Computed values

Formula & System & Theory & Remark & E_ads of the molecule (negative = bound) [eV] \\
\hline
clean Pt(111) surface & acetic acid adsorbed, 1.07 nm² supercell & optB88-vdW//r2SCAN+rVV10 & not checked against measurements; its electronic state is in doubt & -0.69 \\
amorphous SiO2 surface with an OH density of 4.1 nm⁻² & (1-ethyl-1,4-cyclohexadiene)(ethylbenzene)ruthenium adsorbed on a full inhibitor layer of butylphosphonic acid (bound by BuPO3H2 + OH* → PC4H10O3* + H2O; 3.4 per nm²), 1.45 nm² supercell & HSE06-D3(BJ)//r2SCAN+rVV10 & not checked against measurements; one patch of a glass that a learned potential made; the slab has a lower form & -0.97 \\
clean Ru(0001) surface & (2,4-dimethylpentadienyl)(ethylcyclopentadienyl)ruthenium adsorbed on a full inhibitor layer of 3-hexyne (bound by hexyne → C6H9* + ½ H2; 3.2 per nm²), 1.57 nm² supercell & optB88-vdW//r2SCAN+rVV10 & not checked against measurements & -0.88 \\
amorphous Al2O3 surface with an OH density of 7.2 nm⁻² & 1-octanethiol adsorbed, 2.22 nm² supercell & rev-vdW-DF2//r2SCAN+rVV10 & not checked against measurements; one patch of a glass that a learned potential made; the slab has a lower form & -1.17 \\
Mo native oxide, modeled as a-MoO3 with 4.1 OH/nm² & bis(dimethylamino)dimethylsilane adsorbed, 1.46 nm² supercell & r2SCAN+rVV10 & not checked against measurements; an electron probably moves on adsorption; one patch of a glass that a learned potential made; the adsorbed molecule is an ion & -1.08 \\
clean Cu(111) surface & tetrakis(tert-butoxo)hafnium adsorbed on a full inhibitor layer of acetic acid (bound by AcOH → C2H3O2* + ½ H2; 6.7 per nm²), less one molecule per cell,, 1.48 nm² supercell & optB88-vdW//r2SCAN+rVV10 & not checked against measurements & -1.09 \\
a-Si3N4 with 4.3 NH2/nm² and 4.3 NH/nm² & thiophene adsorbed, 1.16 nm² supercell & rev-vdW-DF2//r2SCAN+rVV10 & not checked against measurements; one patch of a glass that a learned potential made; the slab has a lower form & -0.49 \\
clean Co(0001) surface & bis(ethylcyclopentadienyl)ruthenium adsorbed, 0.84 nm² supercell & rev-vdW-DF2//r2SCAN+rVV10 & this method missed its lab check on desorption; a lower, reacted state exists; crowded by its periodic images & -1.02 \\
clean W(110) surface & HfCl4 adsorbed on a full inhibitor layer of butyl(dimethylamino)dimethylsilane (bound by SiMe2(nBu)(NMe2) → SiC8H20N* + ½ H2; 2.0 per nm²), 1.48 nm² supercell & rev-vdW-DF2//r2SCAN+rVV10 & not checked against measurements & -0.36 \\
bare TiN(100) surface & bis(cyclopentadienyl)dihydridomolybdenum adsorbed on a full inhibitor layer of bis(dimethylamino)dimethylsilane (bound by SiMe2(NMe2)2 → SiC4H12N* + C2H6N*; 1.1 per nm²), 1.78 nm² supercell & r2SCAN+rVV10 & not checked against measurements; its electronic state is in doubt & -0.71 \\
clean Mo(110) surface & tricarbonyl(trimethylenemethane)ruthenium adsorbed on a full inhibitor layer of trimethoxy(propyl)silane (bound by Si(nPr)(OMe)3 → SiC5H13O2* + CH2O* + ½ H2; 2.0 per nm²), 1.54 nm² supercell & optB88-vdW//r2SCAN+rVV10 & not checked against measurements & -0.84 \\
HfO2 (amorphous, bare surface) & MoCl5 adsorbed on a full inhibitor layer of (dimethylamino)trimethylsilane (bound by SiMe3(NMe2) → SiC3H9* + C2H6N*; 0.8 per nm²), 1.19 nm² supercell & HSE06-D3(BJ)//r2SCAN+rVV10 & not checked against measurements; includes a rearrangement of the surface; one patch of a glass that a learned potential made & -3.54 \\